Computed values

With r2SCAN, we obtain for Mn on Ga's site in wurtzite GaN (P63mc) a local moment on the Mn atom (charge 0, in its PAW sphere) of 3.63 μB and a local moment on the Mn atom (charge -1, in its PAW sphere) of 4.28 μB.